| Compound | Space group | System | Functional | Remark | Result |
|---|---|---|---|---|---|
| CsCl-type OsAl (110) | - | - | r²SCAN | - | surface energy per unit area 2.65 J/m^2 |
| orthorhombic Hf₂CuSi₄ (150) | Cmcm | - | r²SCAN | - | surface energy per unit area 1.86 J/m^2 |
| BeP2 | I41/amd | - | HSE | - | calculated minimum direct band gap 0.41 eV |
| hexagonal Fe₃InGe₂ (101̄0) | P6/mmm | - | r²SCAN | - | work function Φ 4.43 eV |
| orthorhombic calcium tetraborate | Pmn2₁ | - | HSE | - | calculated minimum direct band gap 8.90 eV; density 3.35 g/cc; E_hull (compound itself excluded from the hull) 18 meV per atom |
| Sr2MgGe2O7 | P-421m | - | the Bethe-Salpeter equation (on r²SCAN's bands) | - | Bethe-Salpeter binding energy E_b of the first singlet exciton 0.776 eV; lowest bright exciton oscillator strength for optimally polarised light 3.1 per nm³; total oscillator strength of the lowest bright exciton 2.044 per nm³; energy spacing from the lowest singlet exciton (S_1) to the first nondark one 0.000 meV; first bright exciton energy above S_1 0.000 meV |
| monoclinic La₆Rh₃Pd | P2₁/m | - | r²SCAN | - | atomic volume 29.2 A^3/atom |
| monoclinic LaGaTe₂ | P2₁/m | - | r²SCAN | - | ion-clamped dielectric constant (r²SCAN) 13.57 |
| orthorhombic YAlC | Cmcm | - | rev-vdW-DF2 | - | atomic volume 16.2 A^3/atom |
| Li4SrCa2Si2N6 | C2/m | temperature: 300 | Boltzmann equation in PET-MAD, on a structure that the potential relaxed and DFT didn't | - | fractional contribution of the wave-like channel to κ_ph at room temperature from the BTE using a machine-learning potential (MLP) 13.00 %; Γ_4ph/Γ_total of heat-carrying modes (300 K, BTE, ML potential) 7.0 %; phonon mean free path at 50% cumulative lattice thermal conductivity at room temperature (BTE, machine-learning potential) 10.7 nm; lattice contribution to the a-axis thermal conductivity at room temperature (MLFF + BTE) 3.53 W m-1 K-1; BTE-calculated LTC along the b axis at room temperature using a machine-learning force field (MLFF) 2.72 W m-1 K-1; lattice thermal conductivity along the c axis at room temperature (BTE, MLIP) 3.64 W m-1 K-1 |
| NiIr3Si2 | P-4m2 | - | r²SCAN | - | root-mean-square band velocity at E_F 6.97 10⁵ m/s; a-axis plasma frequency 7.09 eV; plasma frequency along the b axis 7.09 eV; plasma energy along the c direction 6.41 eV |
| orthorhombic Ca₂ZnN | Cmcm | - | r²SCAN | - | shear modulus 19 GPa; Young's modulus E 49 GPa |
| hexagonal SrZnOTe | P6₃mc | - | r²SCAN | - | r2SCAN phonon thermal conductivity in the a direction at room temperature from Boltzmann transport theory 5.89 W m-1 K-1; lattice thermal conductivity along the b axis at room temperature (BTE, r2SCAN) 5.89 W m-1 K-1; lattice thermal conductivity along the c axis at room temperature (BTE, r2SCAN) 2.31 W m-1 K-1; phonon mean-free-path at a normalised accumulated thermal conductivity of 0.5 at room temperature (Peierls–Boltzmann equation, r²SCAN) 23.2 nm; isotopically pure average lattice thermal conductivity at room temperature (r2SCAN, BTE) 4.77 W m-1 K-1; four-phonon contribution to the total scattering rate of heat-carrying phonons at room temperature (BTE, r2SCAN) 10.9 % |
| orthorhombic aluminum arsenite (010) | Pnma | - | r²SCAN+rVV10 | - | surface energy per unit area 0.52 J/m^2 |
| DyLu2Co9 | R-3m | - | GGA-PBEsol | 4f moments left out | total magnetic moment per atom 0.88 μ_B/atom |
| cubic CrAl₇ (110) | Fm3̄m | - | r²SCAN | - | work function Φ 4.06 eV |
| CaGa2S4 | Cccm | - | r²SCAN+rVV10 | - | formation energy -1.31 eV atom⁻¹ |
| NbFeGe | Ima2 | no spin | r²SCAN | - | formation energy -0.17 eV atom⁻¹ |
| orthorhombic lanthanum dititanate | Cmc2₁ | - | r²SCAN | - | ion-clamped dielectric constant (r²SCAN) 5.15 |
| B20 PtAl | - | - | r²SCAN | - | spin polarization of the current (negative for minority spin) 0.00 %; smallest unscreened plasma frequency for any polarisation direction 2.91 eV; intraband plasma frequency maximised over crystal directions 2.91 eV; ρ_0λ 37.0 10⁻¹⁶ Ω m²; product of bulk resistivity and mean free path along the most favourable axis 37.0 10⁻¹⁶ Ω m²; worst-axis ρλ product 37.0 10⁻¹⁶ Ω m² |
| tetragonal CaZr₂Ir₂ (105) | I4/mmm | - | r²SCAN | - | work function Φ 3.21 eV |
| monoclinic PdAuO₂ | C2/m | wavelength: 633, thickness: 10 | r²SCAN | only rough, in a semimetal | principal plasma energy ratio ħω_p,mid/ħω_p,max 0.74 |
| orthorhombic distrontium silicide | Pnma | temperature: 900, bands: hse06 | Boltzmann transport at a constant relaxation time (r²SCAN's bands fitted to HSE06's, with spin-orbit coupling) | - | Seebeck coefficient α (no doping, 900 K) -310 uV/K |
| trigonal ordered CdSe₀.₅S₀.₅ | P3m1 | - | HSE06+D3 | - | calculated minimum direct band gap 1.78 eV; density 5.34 g/cc; E_hull (compound itself excluded from the hull) 8 meV per atom |